Computed values

Ti2PtS4Se2 (space group Cm, #8) was studied in r²SCAN+D3(BJ), where its volume equals 20.0 Å³ per atom.
Within SG4, a (110)-oriented surface of LiTlZnSe2 (space group C2/m, #12) (d_slab = 11.6 Å) (remark: doubtful: it includes the strain energy of another functional's geometry) is found to have a surface energy of 0.41 J/m².
A (11-20)-oriented surface of V6Mo (space group R-3, #148) (d_slab = 16.7 Å) was studied in vdW-DF-cx, where its density of states within about 0.2 eV of the Fermi level equals 1.506 states/eV per atom.
Within optB88-vdW, the point defect Zn_Al (site 3 of 3) in Cu4Al3 (space group R3m, #160) (with 8.33% zinc) is found to have a density of states within about 0.4 eV of the Fermi level of 0.291 states/eV per atom.
A (110)-oriented surface of Sc2ZrPd (space group P4/mmm, #123) (d_slab = 9.3 Å) was studied in HSE06, where its computed band gap equals 0.00 eV.
Within HISS, a (001)-oriented surface of AuSn4Sb (space group C2/c, #15) (d_slab = 5.9 Å) is found to have a computed band gap of 0.00 eV.
The point defect O_P (3-fold site) in VNiP (space group P-62m, #189) (substituted fraction x = 1/9) was studied in AM05, where its density of states within about 0.4 eV of the Fermi level equals 0.959 states/eV per atom.
Zr4TiC5 (space group I4/mmm, #139) was studied in HISS, where its density of states within about 0.2 eV of the Fermi level equals 0.080 states/eV per atom.
Pt6Ni5P (space group Immm, #71) was studied in HISS, where its density of states within about 0.4 eV of the Fermi level equals 0.239 states/eV per atom, its spin polarisation near the Fermi level equals -16.12 % and its largest spin moment on one atom equals 1.392 μB.
The (010) surface of YAlN2 (space group Pna21) (10.5 Å film) was studied in optB88-vdW, where its ionization energy equals 4.16 eV.
A (010)-oriented surface of ScZrGa4 (space group Imm2, #44) (d_slab = 9.8 Å) was studied in r²SCAN, where its surface energy equals 1.61 J/m².
The point defect Ge_Co in Cr2CoGaO6 (space group R3, #146) (substituted fraction x = 1/4) was studied in r²SCAN, where its mean distance from the doped site to its 6 nearest neighbours equals 1.924 Å.
Within HSE06, La substituting for Ba (10-fold site) in BaIrO3 (space group C2/c) (1 in 6) is found to have a density of states within about 0.4 eV of the Fermi level of 0.364 states/eV per atom.
A (100)-oriented surface of Mg2LaPd2 (space group I4/mmm, #139) (d_slab = 6.2 Å) was studied in HSE06, where its work function equals 3.58 eV.
Within r²SCAN+SOC, a (11-20)-oriented surface of MgPb2Sn2S5 (space group R3m, #160) (d_slab = 6.0 Å) is found to have an electron affinity of 4.03 eV.
Within rVV10, a (010)-oriented surface of Sn2BiSbSe5 (space group Cm, #8) (d_slab = 11.7 Å) is found to have an electron affinity of 3.95 eV.
Within HSE06+D3(BJ), the point defect S_Se (site 4 of 5) in In2Se5 (space group P1, #1) (substituted fraction x = 1/20) (remark: doubtful: it includes the strain energy of another functional's geometry) is found to have a substitution energy of -0.10 eV.
A (111)-oriented surface of Ni6In2N (space group Fm-3m, #225) (d_slab = 17.3 Å) was studied in r²SCAN, where its mean distance to the nearest neighbour equals 2.058 Å, its distance between the film's outermost nuclei equals 15.93 Å and its shortest distance between two atoms equals 1.845 Å.
Within r²SCAN+D4, MgZn2F6 (space group P-31m) is found to have a volume of 11.0 Å³ per atom.
Ir2P3N (space group P2_1, #4) was studied in HSE06, where its energy of mixing from IrN2 and IrP2 in the P21/c structure equals 158.7 meV/atom.
A (100)-oriented surface of Ba2SrCl6 (space group Immm, #71) (d_slab = 10.1 Å) was studied in HISS, where its electron affinity equals 1.11 eV.
Within SevenNet-l3i5 (machine-learned potential), Ta6Nb (space group C2/m, #12) is found to have a volume of 18.3 Å³ per atom.
Within r²SCAN, a (100)-oriented film of Co3Pt4Ni2 (roughly 8 angstroms thick, using the ordered phase's crystallographic axes, outermost platinum atoms replaced by palladium) is found to have a computed band gap of 0.00 eV.
As substituting for Se in Cu2PdGeSe4 (space group I-42m) (1 in 16) was studied in r²SCAN, where its lattice constant a equals 5.695 Å, its lattice constant c equals 10.67 Å, its mean distance from the doped site to its 4 nearest neighbours equals 2.391 Å and its change in volume per atom equals -0.387 %.
A neutral Sb vacancy in Y4SbBi3 (space group P2/c) (32-atom cell, from the pure elements) was studied in GGA-PBEsol, where its formation energy equals 3.35 eV.
Pb substituting for In in wurtzite InAs (space group P63mc) (1 in 24) was studied in LDA (remark: doubtful), where its net spin moment of the cell equals 0.006 μB and its largest spin moment on one atom equals 0.000 μB.
Within GGA-PBEsol, a (110)-oriented surface of calcium pyroniobate (Ca2Nb2O7) (space group C2/m, #12) (d_slab = 16.4 Å) is found to have an ionization energy of 6.68 eV.
Within rev-vdW-DF2, a (110)-oriented surface of AuCu (space group Pm-3m, #221) (d_slab = 4.3 Å) (remark: doubtful) is found to have a density of states within about 0.2 eV of the Fermi level of 0.376 states/eV per atom.
Within r²SCAN+SOC, the (11-20) surface of VTa2NbC4 (space group R3m) (6.2 Å film) is found to have a work function of 4.12 eV.
Within PBEsol+DMFT, the point defect Ni_Co in tetragonal Ba2CoSi2O7 (substituted fraction x = 1/4) is found to have a largest lasting moment of a d shell in the paramagnet of 2.879 μB and a largest instantaneous moment of a d shell of 2.901 μB.
CrPd2Au6 (space group C2/m) was studied in GGA-PBEsol (remark: not the ground state; without LO-TO splitting), where its highest zone-center phonon equals 207 cm⁻¹.
MgCdZn4S2Se4 (space group P1, #1) was studied in r²SCAN, where its bulk modulus equals 63 GPa.